[HSEsol+SOC] Ir2HfSc (I4/mmm): density of states within about 0.2 eV of the Fermi level = 0.283 states/eV per atom, mean Fermi velocity = 7.122 10⁵ m/s
[DFT-HSE06] Ru6Ti5Sb (Immm), (001) facet, d_slab = 19.6 Å: density of states within about 0.2 eV of the Fermi level = 0.365 states/eV per atom
[HISS] Al2Au2Zr (P4/nmm), (100) facet, d_slab = 8.1 Å: density of states within about 0.2 eV of the Fermi level = 0.402 states/eV per atom
[EV93] Ni3Sn2Sb (Cmcm), (100) surface, 11.8 Å film: density of states within about 0.2 eV of the Fermi level = 0.626 states/eV per atom
[DFT-PBEsol] Ni2Ti13 (P-1), (010) facet, d_slab = 12.8 Å: density of states within about 0.2 eV of the Fermi level = 1.354 states/eV per atom
[DFT-r2SCAN] MnFeAs (F-43m), (110) surface, 7.7 Å film (remark: doubtful): density of states within about 0.2 eV of the Fermi level = 0.621 states/eV per atom, spin polarisation near the Fermi level = 22.45 %, largest spin moment on one atom = 4.035 μB
[DFT-PBEsol] PtLaGe3 (I4mm), (100) facet, d_slab = 4.5 Å: density of states within about 0.2 eV of the Fermi level = 0.490 states/eV per atom
[DFT-HSE06] GaMg2Ba2 (C2/c), (001) facet, d_slab = 11.2 Å: density of states within about 0.2 eV of the Fermi level = 0.555 states/eV per atom
[DFT-PBEsol] SnMgP, (10-11)-oriented film, ≈8-Å-thick layer with the outermost Sn substituted by Ge, indices in the ordered crystal's lattice basis: density of states within about 0.2 eV of the Fermi level = 0.449 states/eV per atom
[HISS] PtCuAl, (110) film, about 8 Å thick, with Co for the outermost Cu: density of states within about 0.2 eV of the Fermi level = 0.198 states/eV per atom, spin polarisation near the Fermi level = 13.00 %, largest spin moment on one atom = 2.292 μB
[DFT (LDA)] Ga3NiRh2Zr3 (P-62m): density of states within about 0.2 eV of the Fermi level = 0.556 states/eV per atom
[DFT (LDA)] NiMnSrAs2 (I-4m2): density of states within about 0.2 eV of the Fermi level = 0.945 states/eV per atom, spin polarisation near the Fermi level = 0.66 %, largest spin moment on one atom = 2.307 μB
[DFT-r2SCAN] TiVZn4 (P4/mmm), (110) surface, 7.7 Å film (remark: doubtful): density of states within about 0.2 eV of the Fermi level = 0.462 states/eV per atom, spin polarisation near the Fermi level = 1.48 %, largest spin moment on one atom = 2.286 μB
[BEEF-vdW] Sc2PdCu2 (P4/mbm), (101) surface, 12.3 Å film: density of states within about 0.2 eV of the Fermi level = 0.846 states/eV per atom
[DFT-HSE06] RuMoNb6 (I4/mmm), (100) facet, d_slab = 9.1 Å: density of states within about 0.2 eV of the Fermi level = 0.726 states/eV per atom
[DFT-HSE06] IrMoTi3 (Cmcm), (001) facet, d_slab = 4.4 Å: density of states within about 0.2 eV of the Fermi level = 0.546 states/eV per atom